DFT results

compound & symmetry & functional & result \\
\hline
SrCa8 & I4/mmm & r2SCAN & elastic shear modulus 8.7 GPa; Young's modulus of elasticity 22.3 GPa; Poisson ratio 0.28; crystal density 1.69 g cm⁻³; bulk modulus −V(∂P/∂V) 17.1 GPa; universal anisotropy factor A_U 3.1 \\
ordered Ba₀.₅Sr₀.₅Sb & #8 & r2SCAN+rVV10 & calculated band-gap energy 0.00 eV \\